Simulation summary

| crystal | symmetry | system | functional | remark | result |
|---|---|---|---|---|---|
| Ag7Al | P4/mmm | - | r²SCAN-L | doubtful | DOS within ~0.4 eV of EF 0.299 states/eV per atom |
| tetragonal WRuNi2 | P4/mmm | neutral point defect V_W, 32-site supercell | HSE06 | - | DOS within ~0.4 eV of EF 0.495 states/eV per atom |
| monoclinic Ta5C2N3 | Cm | - | vdW-DF3-opt1 | - | DOS within ~0.4 eV of EF 0.459 states/eV per atom |
| rhombohedral Fe2SnBiO6 | R3 | point defect Ru_Fe (3-fold site), 1 in every 8 substituted | BEEF-vdW | not the ground state | DOS within ~0.4 eV of EF 0.458 states/eV per atom; spin polarisation in the vicinity of the Fermi level -85.02 %; cell spin magnetic moment 32 μ_B; highest spin moment of any atom 3.852 μ_B |